Calculated properties

GGA-PBE predicts that tetragonal ordered Mg0.5Zn0.5O (space group P4/mmm, no. 123) (-2.4% strain along [110], no Poisson relaxation) (remark: without LO-TO splitting) has a highest optical phonon frequency at Γ of 487 cm-1.
GGA-PBE predicts that CuPt-ordered InGaSb2 (space group R3m) (-2.4% biaxial strain in the (0001) plane) (remark: without LO-TO splitting) has a highest optical phonon frequency at Γ of 204 cm-1.
r²SCAN predicts that Ga2PAs (space group P3m1) (remark: without LO-TO splitting) has a highest optical phonon frequency at Γ of 357 cm-1.
MACE-MPA-0 (machine-learned potential) predicts that hexagonal HfV (space group P-6m2, no. 187) (remark: without LO-TO splitting) has a highest optical phonon frequency at Γ of 96 cm-1.